Calculated properties

Crystal, Space group, System, Method, Longest Mg–neighbour distance in the first coordination sphere [angstrom], Mean ε_trans [%]
Mg2Cu intermetallic, Fddd, under uniaxial strain of +2% in the [010] direction, r2SCAN, 3.426, -0.406